Simulation summary

WTlOI2Br2 (C2/m)
functional: hybrid DFT (HSE06)
remark: doubtful: it includes the strain energy of another functional's geometry
alloy formation enthalpy from the C2/m parent compounds WTlOBr4 and WTlOI4: 0.455 meV/atom